First-principles data

[PBEsol on r²SCAN+rVV10 geometries] rutile cell of 8 TiO₂ formula units with 1 O replaced with N and 1 H inserted interstitially, lowest arrangement found, stress-free, space group Cm, the ideal rutile cell's axes a ≤ b (remark: not checked against measurements): a-axis Born effective charge averaged over the N atoms = -3.02 e, average Z*bb(N) = -3.11 e, Born effective charge along c averaged over all N ions = -3.54 e, a-axis Born effective charge averaged over the H atoms = 0.62 e, average Z*bb(H) = 0.34 e, Born effective charge along c averaged over all H ions = 0.31 e